When an O atom (bonded to 2 Ga and 1 Zn; 3.07 Å from the defect) at an O vacancy (charge +2; the missing O was bonded to 1 In, 1 Ga and 1 Zn; nearest metals In at 2.3 Å, Zn at 2.4 Å, Ga at 2.8 Å, In at 3.1 Å and Ga at 3.4 Å) in amorphous InGaZnO4 of low density (5.24 g/cm³) is calculated with HSE06 on r2SCAN geometries (remark: such values missed their lab check; a learned potential made the glass), the C_Q (e²qQ/h) of ¹⁷O is 5.28 MHz.